Simulation summary

C (carbon) in #227, Br on a lattice site (Br_C)
functional: r²SCAN
remark: the spin is unsure
Br local moment for q = 0 (PAW sphere): 0.19 μ_B
Br local moment for q = -1 (PAW sphere): 0.36 μ_B

gas-phase ligand-exchange reaction SiBr4 + BH3 → SiHBr3 + BH2Br
functional: PBE0-D3(BJ)//ωB97X-D3(BJ)
remark: not checked against measurements
activation enthalpy ΔH‡ at 298 K for the singlet pathway from isolated reactants: 32.9 kJ/mol

reaction of OH⁻(aq) with the low-k SiOCH model cluster Si(CH3)(OH)2-OSi(OH)3 that cleaves the Si–O bond, plus 3 explicit H2O, etchant conc. 1 M, proceeding associatively
functional: ωB97M-V/C-PCM//B3LYP-D4
remark: this method missed its lab check
Gibbs free energy barrier at 25 °C (largest rise from the reactants or any preceding minimum): 61.3 kJ/mol
log₁₀(k_TST/s⁻¹) per bond (25 °C, [etchant] = 1 M): 2.0

a-InGaZnO (In:Ga:Zn = 1:3:6), O atom (neighbours Zn at 1.96 Å (which has 4 O), Zn at 1.97 Å (4 O), Zn at 1.98 Å (4 O), Zn at 2.10 Å (4 O); 2.47 Å from the defect) at interstitial H (charge 0; as H on metal; nearest metals Zn at 1.7 Å, In at 2.3 Å, Zn at 2.5 Å, Ga at 2.6 Å and Ga at 3.2 Å)
functional: r²SCAN
remark: a learned potential made the glass; the structure isn't a minimum in HSE06; this form is never the stable one in HSE06
isotropic component of the ¹⁷O hyperfine tensor: -32.7 MHz
smallest-magnitude principal value of the ¹⁷O hyperfine tensor: -19.1 MHz
oxygen-17 principal hyperfine parameter A of intermediate magnitude: -19.2 MHz
¹⁷O hyperfine principal value (largest in magnitude): -60.0 MHz

Co (0001), bare, reaction HfCl4 → HfCl3* + Cl* at a full inhibitor layer of butanethiol (bound by BuSH → C4H9S* + ½ H2; 6.1 per nm²), less one molecule per cell,, 1.47 nm² slab cell, gas phase at 10 Pa
functional: transition-state theory on r²SCAN+rVV10
remark: not checked against measurements; from a constrained structure, not a true saddle; the product can fall back, so it assumes a further step that takes 1 s; the top may be a constrained point on the way into the layer; with estimated vibrations
log10 of the site-normalized net reaction rate in s⁻¹ at 150 °C, with competing channels neglected: -7.3
log10 of the site-normalized net reaction rate in s⁻¹ at 250 °C, with competing channels neglected: -8.0
log10 of the site-normalized net reaction rate in s⁻¹ at 350 °C, with competing channels neglected: -8.7

wurtzite gallium nitride, B replacing Ga (B_Ga), uncharged defects at 1E20/cm3, 300 K, relaxation-time approx.
functional: r²SCAN + T-matrix and Boltzmann transport
remark: this method missed its lab check
phonon frequency at 50% cumulative lattice thermal conductivity: 2.4 THz
phonon MFP Λ at κ_cum/κL = 50%: 690 nm

free-standing Hf0.5Zr0.5O2 slab (parent phase: tetragonal P42/nmc, orientation: (101), cation layers: 8), cations ordered in alternating Hf and Zr planes, 4 H2O added to each face of the 45 Å² surface cell, Miller indices for a 3.6 × 3.6 × 5.2 Å cell
functional: r²SCAN+rVV10
remark: not checked against measurements
effective coordination number (ECN) in cation layer 1 from the surface, top and bottom averaged: 6.1
effective coordination number (ECN) in cation layer 2 from the surface, top and bottom averaged: 6.6
effective coordination number (ECN) in cation layer 3 from the surface, top and bottom averaged: 6.65
effective coordination number (ECN) in cation layer 4 from the surface, top and bottom averaged: 6.7

H-covered Si(001)-2×1, strained by +3.0% in its plane, reaction H* + H* → H2(g) (recombinative desorption) at the two atoms of one dimer (Si-H and Si-H), 2.51 nm² cell
functional: transition-state theory on HSE06-D3(BJ)//r²SCAN+rVV10 with a ωB97M-V cluster correction
remark: r2SCAN+rVV10 missed its lab check on barriers
log10 of the rate constant in s⁻¹ at 400 °C: -7.4
log10 of the rate constant in s⁻¹ at 600 °C: -2.6
log10 of the rate constant in s⁻¹ at 800 °C: 0.4
log10 of the rate constant in s⁻¹ at 1000 °C: 2.5